formula	theory	Mo–H bond length in the adsorbate [Å]	C–H bond length in the adsorbate [Å]
Mo(CH3NCH2)(N(CH3)2) adsorbed on Mo/Si-terminated tetragonal MoSi2(110)	rev-vdW-DF2	2.08	1.15